compound & space group & theory & remark & energy of mixing from BaZrO3 and SrZrO3 in the P63/mmc structure [meV/atom] \\
\hline
BaSrZr$_2$O$_6$ & P$\bar{6}$m2, #187 & HSE & doubtful: the cell and its end members may not have kept one structure & 4.165 \\
BaSr$_5$Zr$_6$O$_{18}$ & P$\bar{6}$m2, #187 & MACE-MPA-0 (machine-learned potential) & doubtful: the cell and its end members may not have kept one structure & -0.497 \\
Ba$_2$SrZr$_3$O$_9$ & P6$_3$/mmc, #194 & HSE & doubtful: the cell and its end members may not have kept one structure & 7.898 \\